First-principles data

| formula | symmetry | functional | result |
|---|---|---|---|
| ScYN₂ | P4/mmm | PBEsol | elastic constant C44 140.9 GPa |
| thallium gallium disulfide | P3m1 | MACE-MPA-0+D3(BJ) (machine-learned potential) | elastic constant C44 8.30 GPa; Poisson's ratio (Hill average) 0.254 |
| AuAgZn2 | Fm-3m | r2SCAN | elastic constant C44 60.27 GPa; Poisson's ratio (Hill average) 0.401 |
| AlOs₂Mo | Fm3̄m | r2SCAN+rVV10 | elastic constant C44 155.2 GPa; Poisson's ratio (Hill average) 0.311; longitudinal speed of sound in a polycrystal 5.703 km/s; transverse speed of sound in a polycrystal 2.989 km/s; elastic Debye temperature 411.1 K |